Computed values

[DFT-LDA] Sc2SiSe in Cmcm, no. 63 (remark: doubtful: it includes the strain energy of another functional's geometry): formation energy = -1.34 eV per atom
[DFT-LDA] CdSn2O2Br2 in C2/m, no. 12, 2D sheet, 1 layer: formation energy = -1.22 eV per atom
[hybrid DFT (HSE06)] ordered Cd0.125Hg0.375Mg0.5S0.25Se0.75 in Cm, no. 8: formation energy = -0.91 eV per atom
[hybrid DFT (HSE06)] Zr4Zn3Al in P4/mmm, no. 123 (remark: doubtful: it includes the strain energy of another functional's geometry): formation energy = -0.31 eV per atom
[hybrid DFT (HSE06)] MgTaVO6 in Cm, no. 8 (remark: doubtful: it includes the strain energy of another functional's geometry): formation energy = -2.71 eV per atom
[mBEEF] In4Al4N2AsP5 in Imm2, no. 44 (remark: doubtful: it includes the strain energy of another functional's geometry): formation energy = -0.42 eV per atom
[BLYP] ordered Ba0.5Sr0.5Cl2 in R-3m, no. 166 (remark: doubtful: it includes the strain energy of another functional's geometry): formation energy = -2.65 eV per atom
[DFT (PBEsol)] scheelite-type YVO4: formation energy = -3.07 eV per atom
[DFT (PBEsol)] ordered TlBr0.8I0.2 in I4/mmm, no. 139: formation energy = -0.86 eV per atom
[DFT (r2SCAN)] Fe6BSiGe in P-6, no. 174: formation energy = -0.19 eV per atom
[vdW-DF2] Sc2CF2 in R-3m, sheet, 1 layer (remark: doubtful: it includes the strain energy of another functional's geometry): formation energy = -2.72 eV per atom
[r2SCAN+rVV10] Co21Ga2B6 in Fm-3m: formation energy = -0.14 eV per atom